Task: estimate the r2SCAN on HSE06 geometries result for the La_Hf–Ta_Hf center in monoclinic hafnium(IV) oxide (charge +1, spin 1/2, about C1 symmetry, nucleus: O with 2 Hf at 2.04 to 2.09 Å, 1 O at 2.09 Å and 1 La at 2.35 Å, with the most spin) (remark: in a test radical the isotropic part was over 25% off the all-electron value).
Answer: isotropic ¹⁷O hyperfine coupling a -77.7 MHz and axial ¹⁷O hyperfine coupling b (A∥ = a + 2b) -75.0 MHz